First-principles data

| Formula | System | Functional | Remark | Reaction energy from the separated reactants to the adsorbed products [eV] | Reaction energy including product desorption, relative to the separated reactants [eV] | Energy of desorption of the volatile product [eV] |
|---|---|---|---|---|---|---|
| amorphous HfO2 with 6.7 OH per nm² | reaction C6H15OSi* + H2O → C6H16OSi + OH* at a full inhibitor layer of butyl(dimethylamino)dimethylsilane (bound by SiMe2(nBu)(NMe2) + H* → SiC6H15* + C2H7N; 2.5 per nm²), 1.19 nm² cell | ωB97M-V//r2SCAN+rVV10 | r2SCAN+rVV10 missed its lab check on layers' densities and losses; one patch of a glass that a learned potential made; other bonds change too | -0.46 | 0.87 | 1.33 |